DFT results

[RPBE ΔSCF on r2SCAN+rVV10 geometries] clean TiN(100) surface, surface Ti atom (bonded to H and 5 N; 0.1 Å above the adsorbate-free surface's top heavy atom) beside the adsorbed product of the step SiH4 → SiH3* + H*, coverage 0.86 per nm² (remark: its lab check passed, but had no case like this; the program warned about the relaxation's electronic state; the product may have lower forms): EB(Ti 2p3/2) − EB(substrate Ti 2p3/2) = 0.18 eV